Computed values

Compound	Space group	Theory	Remark	Conduction-band effective mass [m₀]
MgHgTe2	Pmn21	DFT (LDA)	-	0.05
hexagonal NaIF₂	P6₃/mmc	DFT-PBEsol	-	0.70
monoclinic strontium calcium zinc sulfide (SrCaZnS₃)	C2/c	DFT-r2SCAN	-	0.34
tetragonal yttrium zirconium tantalum oxide (YZrTaO₆)	P4₂nm	DFT-r2SCAN	-	1.65
Sr2SiF8	C2/m	DFT (LDA)	-	0.54
MgZnCdSeTe2	C2	DFT (LDA)	-	0.09
monoclinic In₂GaAl₂P₃Sb₂	Cm	DFT-r2SCAN	doubtful	0.12
trigonal RaMgSbH	P3m1	mTASK	-	0.34
orthorhombic magnesium cadmium zinc telluride (Mg₂CdZnTe₄)	Amm2	DFT-PBEsol	-	0.13
rhombohedral lead manganese fluoride (PbMnF₆)	R3̄m	N12	doubtful	3.53
rhombohedral Al₇As₅Sb₂	R3m	DFT-PBEsol	-	0.33
monoclinic CuAgSi₂N₂O₂	Pm	DFT-r2SCAN	-	0.39
tetragonal magnesium lithium indium sulfide (Mg₂LiInS₄)	I4̄2m	DFT-r2SCAN	-	0.34
Ba4SeTe3	Pmmm	DFT-r2SCAN	doubtful	0.39
tetragonal ordered Cs₀.₅Rb₀.₅Au	P4/mmm	DFT-PBEsol	-	0.22
AuAgCl6	P312	DFT-HSE06	-	0.97
Ba2MgCdZn2Se6	C2/m	DFT-PBEsol	-	0.38
rhombohedral rubidium indium oxide (RbInO₂)	R3m	DFT-HSE06	-	0.30
LiBeZrAu	F-43m	DFT-r2SCAN	-	0.99
monoclinic Cu₂Al₂Se₃Te	C2	DFT-PBEsol	-	0.11
tetragonal AgAl₃As₂Te₂	P4̄m2	MGGAC	-	0.41
Al4Sb3As	P-43m	revTPSS	-	0.18
monoclinic KRbLaYTe₂S₂	P2/m	DFT-r2SCAN	doubtful	0.49
rhombohedral lithium aluminum selenide (LiAlSe₂)	R3̄m	DFT-r2SCAN	-	0.42
monoclinic cadmium mercury zinc sulfide (Cd₂Hg₃ZnS₆)	Cm	DFT-r2SCAN	-	0.09
orthorhombic B₆NP₅	Pmm2	DFT-PBEsol	-	0.40
rhombohedral potassium tin bromide (KSnBr₃)	R3c	DFT-PBEsol	-	0.42
YAgS2	C2/m	WC	-	0.92
orthorhombic yttrium scandium aluminum nitride (Y₂ScAlN₄)	Pmmm	DFT (LDA)	doubtful: the gap is so narrow that the bands may be inverted	0.15
monoclinic CsRbAu₂Te₂Se₄	C2	DFT-r2SCAN	-	0.42
cubic potassium calcium magnesium fluoride (K₂CaMgF₆)	Fm3̄m	DFT (LDA)	-	0.53
tetragonal TiSiO₄	I4̄m2	DFT-r2SCAN	doubtful	1.14